Computed values

NbV₅IrAu (space group No. 25) by DFT-PBEsol -> bulk modulus B 229 GPa